With ωB97X-D3(BJ), we obtain for gaseous Cr(OAc)3 (name: tris(acetato)chromium) a Cr–O distance (center to ligand) of 2.000 Å, a smallest ∠(O–Cr–O) of 66 ° and a θ_max(O–Cr–O) of 162 °.